DFT results

formula & space group & system & method & result \\
\hline
Cd₂Mg₆S₅Te₃ & P3m1 & -1% (0001) biaxial strain & HSE06 & effective mass of electrons 0.27 m₀ \\
BaScAuTe₃ & Cmcm & -0.8% (001) biaxial strain & r2SCAN & mean atomic volume 30.3 Å³ per atom \\